Simulation summary

## Y6Cu11O24 (P-1)
r2SCAN+U results
modulus of rigidity: 66 GPa
Young's modulus (Y): 174 GPa

## InI (indium(I) iodide) (#63)
r2SCAN+rVV10 results
modulus of rigidity: 11 GPa
Young's modulus (Y): 27 GPa